Computed values

Q: What does r2SCAN give for orthorhombic aluminum molybdate?
A: The crystallographic density D_x is 3.42 g/cm3, the E_compound − E_competing phases is -28 meV/atom and the cohesive energy is 5.88 eV/atom.